Simulation summary

complex of one nitrogen vacancy and 2 fluorine atoms near the interface of Al2O3 on GaN(0001), distance from interface 2 0.9 Å, within GaN, (000-1) N-face in contact with Al2O3; HSE06 (remark: one site in one model; a lower state of another sort isn't counted; includes a wider rearrangement of the stack; its depth differs with its charge; not checked against measurements); binding energy relative to 2 free F atoms (positive if bound), Fermi level at the VBM of GaN 7.20 eV
an O vacancy with added 2 F near the interface of amorphous Al2O3 on SnO(001), 1.1 Å into the amorphous Al2O3 from interface 1; HSE06+D3(BJ) (remark: one site in one model; not checked against measurements); energy released on binding 2 free F atoms at constant charge 0 12.36 eV; binding energy relative to 2 free F atoms (positive if bound), Fermi level at the VBM of SnO 12.36 eV; binding energy relative to 2 free F atoms (positive if bound), Fermi level at mid-gap of SnO 12.36 eV; binding energy relative to 2 atomic F (positive if bound), EF = E_VBM + Eg of SnO 12.36 eV